When Ba2LiAgHfS5 (space group P-1) is calculated with PET-OMat-S+D3(BJ) (machine-learned potential) (remark: doubtful: the cell and its end members may not have kept one structure), the ΔH_mix relative to Ba2Li2HfS5 (C2/m) and Ba2Ag2HfS5 (C2/m) is 5.870 meV atom⁻¹. When Ba4LiAg3Hf2S10 (space group P1) is calculated with HSE06 (remark: doubtful: it includes the strain energy of another functional's geometry), the ΔH_mix relative to Ba2Li2HfS5 (C2/m) and Ba2Ag2HfS5 (C2/m) is -1.241 meV atom⁻¹.